First-principles data

Compound; Space group; Functional; Computed minimum vertical gap between the valence and conduction bands [eV]
Cs2ZrO3; Cmcm; DFT-HSE06; 5.40
Li5InSe4; P21/m; r²SCAN+rVV10; 2.32
CaLaFeWO6; P1; r²SCAN+U+rVV10; 1.41
Ba2Cd2(PO4)2(TeO3); P21/c; DFT-HSE06; 5.31